Li7MgGa3Al4O15 (space group No. 12)
functional: r2SCAN meta-GGA
density: 4.14 g/cm3
energy relative to competing phases: 27 meV/atom
cohesive energy: 5.25 eV per atom

GaAs3O6 (space group P31c), N on O's site
functional: the study of a defect (r²SCAN+rVV10, along one configuration coordinate)
remark: relaxed again to an a axis 7% shorter than its try's
acceptor emission bandwidth at RT: 0.57 eV
defect Huang-Rhys factor S: 10.6